Simulation summary

## bare W(110) substrate, ordered monolayer of the phosphonic acid C7H9O3P (R-PO(OH)2 → RPO3H* + ½ H2, R = benzyl), 4.72 molecules/nm², 2 per cell
rev-vdW-DF2 results
average number of bonds formed with the substrate: 2.5 per molecule
mean O_ads–W_surf bond length: 2.22 angstrom

## periclase (MgO), Ni_Mg center, uncharged, 2 unpaired e⁻
r2SCAN + T-matrix results
remark: not checked against measurements; leaves out scattering by the defect's spin or reorientation
lowest-lying phonon scattering resonance frequency, phase-shift derived, sharp or broad: 6.6 THz

## gas-phase conversion of RuOClF3 to RuOCl2F2 via protonolysis by HCl with release of HF
r2SCAN-D4//ωB97X-D3(BJ) results
remark: the same calculation in ωB97M-V missed its lab check on transition metals' reaction enthalpies
enthalpy of reaction at 298 K: -32.2 kJ mol⁻¹

## amorphous In-Ga-Zn oxide (In:Ga:Zn = 3:1:2), In atom (bonded to 5 O and 1 H; to 5 O without the defect; 1.95 Å from the defect) at interstitial H (charge -1; as H on metal; nearest metals In at 1.9 Å, In at 2.0 Å, Zn at 2.3 Å, Zn at 2.8 Å and In at 3.2 Å)
r²SCAN results
remark: such values missed their lab check, which had only other elements; a learned potential made the glass; usually not the lowest form at this charge
nuclear quadrupole interaction constant C_Q(¹¹⁵In): 231 MHz
quadrupolar asymmetry: 0.57

## hydrogen interstitial defect in amorphous In-Sn-Zn oxide of metal composition In:Sn:Zn = 4:1:1, 150-atom supercell, sample 1
r²SCAN results
remark: a learned potential made the glass; not checked against measurements; the RPA puts such levels lower in energy; the trap may ionise in a larger cell
energy separation E_C − E_T for the +1/-1 transition between the lowest-energy sites of the two charge states: -0.99 eV

## monoclinic ZrO2 (space group No. 14), C_O center, O site surrounded by 3 Zr atoms averaging 2.09 Å away, m_tot(q = +2) = 2 μB, m_tot(q = +1) = 1 μB, q = +1 not in its ground-state configuration
r²SCAN results
remark: one charge is never the lowest (negative U); the spin is unsure; the host also self-traps holes; such energies were too low in their lab check
vertical emission energy for radiative hole capture at charge state +1: 1.30 eV
E_abs for hole photoemission to the valence band from q = +2 (vertical): 3.23 eV

## gaseous BMe2(NC4H8), name: dimethyl(pyrrolidino)borane
ωB97M-V without VV10//ωB97X-D3(BJ) results
permanent electric dipole moment: 1.69 D

## 2H-MoSe2 (P63/mmc) with Nb on 12.5% of the Mo sites (2.0×10²¹ cm⁻³), bulk layered crystal, periodic array of neutral dopants, at the undoped r2SCAN+rVV10 lattice, no spin-orbit coupling
HSE06 on r2SCAN+rVV10 geometries results
remark: not checked against measurements; unreliable, as the coarse k-mesh may polarize the carriers falsely
energy of the minority-spin valence band edge relative to the majority-spin edge: 0.162 eV
exchange splitting of the conduction band minimum (minority minus majority spin): 0.021 eV

## adsorbate-free Rh(111), band of the C-O stretch of CO bonded to three Rh (one mode per cell) at the reacting site after the step Ni(CO)4 → Ni(CO)3* + CO*, 1.0 nm² per periodic cell
PBEsol results
remark: the product may have lower forms
average length of the bonds undergoing the stretching vibration: 1.193 angstrom

## C-type Y2O3, Zn_Y center, Y site surrounded by 6 O atoms averaging 2.28 Å away, m_tot(q = +2) = 3 μB, m_tot(q = +1) = 2 μB, q = +2 not in its ground-state configuration
HISS results
remark: the same atoms are lower as another defect
generalized coordinate change ΔQ, charge states +2/+1: 2.99 amu^½ Å
peak atomic displacement for the +2/+1 charge-state pair: 0.22 angstrom

## heavily thallium-doped Si3Ge (P-4m2) with 12.5% germanium-site substitution (1.5×10²¹ cm⁻³), periodically doped ordered alloy, neutral impurities, r2SCAN cell parameters from before doping, excluding SOC
HSE06 on r2SCAN geometries results
remark: this method missed its lab check
optical (conductivity) effective mass of holes in the c direction (undoped host, RBA, same carrier density): 0.374 m_e
optical effective mass perpendicular to the c axis of the undoped host in the rigid-band approximation at the same hole concentration: 0.375 m_e

## Ar-doped Σ7 (21-30)[0001] symmetric tilt grain boundary of hcp Ru, Ru substitutional site, 1.1 Å off the boundary plane, 1 solute/0.61 nm²
r²SCAN results
remark: this method missed its lab check
dopant or impurity segregation energy, bulk Ru substitutional site as zero (negative if trapped): -2.52 eV

## wurtzite ZnO(10-10) face after fluorination to 11.9 F atoms per nm², surface O atom (bonded to 2 Zn, and to B of the adsorbate; 1.5 Å below the adsorbate-free surface's top heavy atom) beside reacted BCl3 (split into BCl2 (on O) and Cl (on Zn)), adsorbate coverage of 0.75 per nm²
PBEsol ΔSCF on r2SCAN+rVV10 geometries results
remark: its lab check passed, but had no case like this; the surface is metastable, as it has a lower form; other products may be lower
binding energy E_b of the oxygen 1s level with respect to the vacuum level of the surface without adsorbates (calibrated to one measured line): 538.68 eV
O 1s binding energy shift relative to the substrate peak: 1.49 eV

## amorphous InGaZnO_x (In/Ga/Zn molar ratio 1/1/2), O vacancy (charge +2)
r²SCAN results
remark: not checked against measurements; a learned potential made the glass; without the cell's charged background, about 0.2 eV higher per unit of positive charge; with the core hole its sign may differ; some sites aren't minima in HSE06; most sites include a lasting rearrangement of the glass
defect-induced change in the average initial-state 1s binding energy of the same oxygen atoms within 4 Å of the defect (mean across 35 sites): 0.21 eV
ΔBE(O 1s) (initial state, with defect minus without for the same atoms, mean over O at r ≤ 4 Å from the defect, min over 35 sites): -0.36 eV
initial-state O 1s core-level shift (CLS) in binding energy, averaged over O within a 4 Å radius of the defect versus the same atoms in the pristine host, highest among 35 defect sites: 0.47 eV

## gaseous Se(NH2)(OtBu), name: amido(tert-butoxo)selenium
G0W0@ωB97X-D3(BJ)//ωB97X-D3(BJ) results
remark: not checked against measurements
electron binding energy of occupied level 15, numbered downward from the highest with degenerate levels taken together: 21.4 eV
electron binding energy of occupied level 16, numbered downward from the highest with degenerate levels taken together: 22.6 eV
electron binding energy of occupied level 17, numbered downward from the highest with degenerate levels taken together: 25.1 eV
electron binding energy of occupied level 18, numbered downward from the highest with degenerate levels taken together: 27.5 eV
electron binding energy of occupied level 19, numbered downward from the highest with degenerate levels taken together: 30.8 eV

## C interstitial near the amorphous Al2O3/amorphous InGa3Zn2O8 interface, 0.8 Å into the amorphous InGa3Zn2O8 from interface 2, bonded to 1 Ga + 2 O at charge +2, bonded to 1 Ga + 1 In + 1 O at charge 0
HISS results
remark: one site in one model; shallow levels aren't counted; includes a wider rearrangement of the stack
stable charge state q for any E_F in the a-InGa3Zn2O8 gap: 2 e